DFT results

CsHoK$_{2}$O$_{8}$P$_{2}$ (P$\bar{3}$m1), Cs vacancy | r2SCAN with HSE06 band edges (remark: further charges may be stable; 4f levels left out) | charge-state transition level (0/-1) referenced to the VBM: 1.57 eV | charge-state transition level (0/-1) under the CBM: 5.23 eV